Compound & Symmetry & System & Functional & Workfunction [eV] \\
\hline
orthorhombic YCoGe$_2$(001) slab & Cmcm & ISPIN = 1 & r²SCAN & 4.2 \\
tetragonal YNiSn$_3$(112) slab & I4/mmm & ISPIN = 1 & r²SCAN & 3.9 \\
hexagonal Ru$_3$Ir(10-10) slab & P6$_3$/mmc & - & r²SCAN & 4.9 \\
trigonal AlTiTeSe$_2$Cl(0001) slab & P-3m1 & - & r2SCAN+D4 & 6.5 \\